formula; case; method; remark; ΔEB(In 3d) with respect to the pristine-film In average [eV]
a-In–Ga–Zn–O with cation ratio In:Ga:Zn = 3:1:1; "In atom (with a share of the trapped electrons; neighbours O at 2.10, 2.12 and 2.21 Å; nearest metal Ga at 2.85 Å; 1.4 Å from the defect) at an O vacancy (charge 0; the missing O was bonded to 1 In and 2 Ga; nearest metals In at 1.4 Å, Ga at 1.8 Å, Ga at 2.3 Å, In at 3.5 Å and In at 3.5 Å)"; r2SCAN ΔSCF; "not checked against measurements; a learned potential made the glass; it may ionize in a larger cell"; -0.66